Simulation summary

r²SCAN run on TiNiGe2 (P4/nmm), (100) surface, 7.4 Å film finished: work function Φ = 4.43 eV
r²SCAN run on C7NNb2Ti8 (Pm, monoclinic), middle dopant pair finished: shortest N–N distance = 4.286 Å
r²SCAN run on In5Te2SeS2 (R-3m) finished: atomic volume = 26.4 A^3/atom
r²SCAN run on CNTa2 (P-6m2, hexagonal) finished: atomic volume = 11.1 A^3/atom
HISS run on calcium magnesium antimonide (CaMgSb2), (100) thin film, t_film ≈ 9 Å, surface ∥ parent {100}_tet finished: ionization energy = 3.97 eV
SevenNet-l3i5 (machine-learned potential) run on YRhPdZn intermetallic (F-43m, cubic) finished: bulk modulus = 111 GPa
HSE run on Na4SnSe4 (P-421c), (001) surface, 3.6 Å film finished: theoretical E_gap = 2.77 eV; vs measured: bulk Na4SnSe4 (tetragonal): band gap 2.17 eV (single crystal)
r2SCAN+SOC run on lanthanum rhodium zinc phosphide (La2Rh3ZnP4) (P-4m2, tetragonal), neutral Rh-site vacancy (VRh) (5-fold site), 30-site supercell, all Δμ = 0 relative to the elemental phases (remark: doubtful: it includes the strain energy of another functional's geometry) finished: formation energy = 2.07 eV
HSE run on Ba2Si (dibarium silicide) (Pnma, orthorhombic), (001)-oriented surface, 5.0 Å thick film finished: ionization energy = 1.82 eV
GAM run on Ca4PoTe3 (Pm-3m) finished: effective mass of electrons = 0.40 m_e
HSE run on C5Ge3Si4Sn4 (P1, triclinic), neutral Si-site vacancy (VSi) (site 1 of 4), supercell size: 32 atoms finished: density of states within about 0.4 eV of the Fermi energy = 0.109 states/eV per atom
GGA-PBEsol run on PdNi4Cu3 intermetallic (P2/c, monoclinic), Au dopant on a Cu site (AuCu) (site 1 of 2), sublattice concentration 1/12 finished: energy of substitution = 0.26 eV
LDA+SOC run on Mg3LaAl8 (P3), neutral Mg-on-Al antisite (site 1 of 4), 36-atom cell, from the pure elements (remark: doubtful: it includes the strain energy of another functional's geometry) finished: formation energy = 0.15 eV
optPBE-vdW run on cesium potassium nickel oxide (Cs2K2NiO4) (Cm, monoclinic) finished: density of states within about 0.4 eV of the Fermi energy = 0.649 states/eV per atom, spin polarisation near the Fermi level = -78.07 %, highest spin magnetic moment among all atomic sites = 0.835 μB
LDA (VWN)+SOC run on lutetium tin chloride (Lu2SnCl2) (P-3m1, trigonal), atomically thin sheet, 1-layer slab finished: density of states within about 0.2 eV of the Fermi energy = 0.253 states/eV per atom
SOGGA run on NpO5Se, atomically thin sheet finished: highest spin magnetic moment among all atomic sites = 1.096 μB
r²SCAN run on Hf6CoIn2 (P-62m) (remark: doubtful) finished: atomic volume = 20.6 A^3/atom
PET-MAD-S 1.6 (machine-learned potential) run on hafnium vanadium germanide (HfV6Ge6) (P6/mmm, hexagonal) finished: bulk modulus = 152 GPa
GGA-PBEsol run on ordered InP0.75As0.25 (P3m1, trigonal), (11-20)-oriented surface, 4.2 Å thick film finished: E_surf = 0.50 J/m2
r²SCAN run on hafnium zirconium niobium nitride (HfZr2NbN4) (I-4m2, tetragonal) finished: density of states within about 0.4 eV of the Fermi energy = 0.384 states/eV per atom
r²SCAN run on manganese cobalt silicide (MnCo2Si) (P4/mmm, tetragonal), neutral Mn-site vacancy (VMn), supercell size: 32 atoms (remark: doubtful: the average over energy may be far from the value at the Fermi level itself, and can even change the other way) finished: spin polarisation near the Fermi level = 39.23 %
GGA-PBEsol run on Lu2Au2In intermetallic (P4/mbm, tetragonal), Cu dopant on an Au site (CuAu), sublattice concentration 1/12 finished: density of states within about 0.4 eV of the Fermi energy = 0.535 states/eV per atom
PET-OMat-S (machine-learned potential) run on hafnium molybdenum arsenide (HfMoAs) (P-62m, hexagonal) (remark: without LO-TO splitting) finished: highest optical phonon frequency at Γ = 291 1/cm
rev-vdW-DF2 run on PtS2Se2Ta (Cm, monoclinic) finished: density of states within about 0.2 eV of the Fermi energy = 0.562 states/eV per atom
mBEEF run on SrPdSn (P-62m) finished: theoretical E_gap = 0.00 eV
SevenNet-0 (machine-learned potential) run on ordered BiSbSe0.5Te2.5 (Imm2, orthorhombic) finished: atomic volume = 32.8 A^3/atom
r2SCAN0 run on niobium sulfide (Nb3S5) (P1, triclinic) (remark: doubtful) finished: theoretical max. energy gap near E_F = 0.622 eV, theoretical energy of the lowest unoccupied state relative to the highest occupied state = 0.622 eV
HSE06+D3 run on Bi2SbScTe6 (Pm, monoclinic) finished: average interlayer distance d = 10.41 Å
r2SCAN0 run on AsCaOSc (Pmma, orthorhombic) finished: theoretical max. energy gap near E_F = 1.304 eV, theoretical energy of the lowest unoccupied state relative to the highest occupied state = 1.304 eV
GGA-PBEsol run on YbHO2 (P21/m) finished: atomic volume = 10.1 A^3/atom
HSEsol run on Fe2Co2Ni intermetallic (I4mm, tetragonal), (100)-oriented surface, 3.7 Å thick film (remark: doubtful: the run may have ended in a false, metastable or unconverged electronic or spin state) finished: work function Φ = 3.87 eV
PET-OMat-S (machine-learned potential) run on V3WIr4 intermetallic (Imm2, orthorhombic) finished: E_form = -0.42 eV per atom